First-principles data

hexagonal CaMgGa (P-62m) | r2SCAN meta-GGA | imaginary dielectric function ε_2 (interband only) at 3 eV: 9.8 | imaginary dielectric function ε_2 (interband only) at 5 eV: 3.1
Pd5Te6 (C2/m) | r2SCAN meta-GGA | imaginary dielectric function ε_2 (interband only) at 0.5 eV: 140 | imaginary dielectric function ε_2 (interband only) at 0.75 eV: 76 | imaginary dielectric function ε_2 (interband only) at 1 eV: 49 | imaginary dielectric function ε_2 (interband only) at 1.25 eV: 31 | imaginary dielectric function ε_2 (interband only) at 1.5 eV: 20 | imaginary dielectric function ε_2 (interband only) at 2 eV: 8.9
orthorhombic ScCuGa2 (Cmcm) | r2SCAN meta-GGA | imaginary dielectric function ε_2 (interband only) at 0.5 eV: 42 | imaginary dielectric function ε_2 (interband only) at 0.75 eV: 30 | imaginary dielectric function ε_2 (interband only) at 1 eV: 25 | imaginary dielectric function ε_2 (interband only) at 1.25 eV: 23 | imaginary dielectric function ε_2 (interband only) at 1.5 eV: 19 | imaginary dielectric function ε_2 (interband only) at 2 eV: 19
ScCoRuGe (F-43m) | r2SCAN meta-GGA | imaginary dielectric function ε_2 (interband only) at 3 eV: 18 | imaginary dielectric function ε_2 (interband only) at 5 eV: 14
hexagonal niobium(IV) telluride (P6_3/mmc) | r2SCAN+rVV10 | imaginary dielectric function ε_2 (interband only) at 3 eV: 9.4 | imaginary dielectric function ε_2 (interband only) at 5 eV: 11
trigonal Tl2PbS2 (P-3m1) | r2SCAN+rVV10 | imaginary dielectric function ε_2 (interband only) at 0.5 eV: 0.01 | imaginary dielectric function ε_2 (interband only) at 0.75 eV: 0.31 | imaginary dielectric function ε_2 (interband only) at 1 eV: 0.43 | imaginary dielectric function ε_2 (interband only) at 1.25 eV: 2.3 | imaginary dielectric function ε_2 (interband only) at 1.5 eV: 3.4 | imaginary dielectric function ε_2 (interband only) at 2 eV: 8.5
monoclinic Ta8W2Mo (C2/m) | r2SCAN meta-GGA | imaginary dielectric function ε_2 (interband only) at 3 eV: 18 | imaginary dielectric function ε_2 (interband only) at 5 eV: 17
tetragonal CoRhSi (P4/nmm) | r2SCAN meta-GGA | imaginary dielectric function ε_2 (interband only) at 3 eV: 16 | imaginary dielectric function ε_2 (interband only) at 5 eV: 8.9
tetragonal VCo5Ga2 (I4/mmm) | r2SCAN meta-GGA | imaginary dielectric function ε_2 (interband only) at 0.5 eV: 38 | imaginary dielectric function ε_2 (interband only) at 0.75 eV: 31 | imaginary dielectric function ε_2 (interband only) at 1 eV: 32 | imaginary dielectric function ε_2 (interband only) at 1.25 eV: 36 | imaginary dielectric function ε_2 (interband only) at 1.5 eV: 37 | imaginary dielectric function ε_2 (interband only) at 2 eV: 28
tetragonal LaRuIrGa2 (I-4m2) | r2SCAN meta-GGA | imaginary dielectric function ε_2 (interband only) at 3 eV: 13 | imaginary dielectric function ε_2 (interband only) at 5 eV: 9.2
tetragonal La2Au4Ga3Sn (P-4m2) | r2SCAN meta-GGA | imaginary dielectric function ε_2 (interband only) at 0.5 eV: 51 | imaginary dielectric function ε_2 (interband only) at 0.75 eV: 30 | imaginary dielectric function ε_2 (interband only) at 1 eV: 23 | imaginary dielectric function ε_2 (interband only) at 1.25 eV: 20 | imaginary dielectric function ε_2 (interband only) at 1.5 eV: 19 | imaginary dielectric function ε_2 (interband only) at 2 eV: 17
SrNi5Sb2 (Immm) | r2SCAN meta-GGA | imaginary dielectric function ε_2 (interband only) at 3 eV: 7.7 | imaginary dielectric function ε_2 (interband only) at 5 eV: 8.3